{"formula": "TlCrCl3", "sg": "C2/c, #15", "xc": "DFT (PBE)", "cell volume per atom [Å^3/atom]": 27.8}
{"formula": "LiCrMo2O8", "sg": "P2", "xc": "r2SCAN+U", "theoretical density [g/cc]": 4.90, "decomposition energy (negative if stable) [meV/atom]": 79}
{"formula": "TlNi2Se2", "sg": "I4/mmm, #139", "xc": "r2SCAN+rVV10", "formation energy [eV per atom]": -0.31}
{"formula": "V2O5", "sg": "Cc", "xc": "r2SCAN meta-GGA", "theoretical density [g/cc]": 2.27, "decomposition energy (negative if stable) [meV/atom]": 42, "cohesive energy [eV per atom]": 5.80, "experiment": "V2O5 (orthorhombic, Pmmn): cohesive energy 3802 kJ/mol (atomization energy at 0 K); V2O5 (rhombic, Pmmn): density 3.357 g/cm³ (291 K)"}